Calculated properties

## Li on Nb's site in amorphous NbN, mean over sites
DFT (r2SCAN) results
remark: not checked against measurements; a learned potential made the glass; only 2 sites gave a value; sites were chosen for an easy hop of the host's atom
energy gained on bringing a Nb vacancy from far away to a neighbouring site: 0.02 eV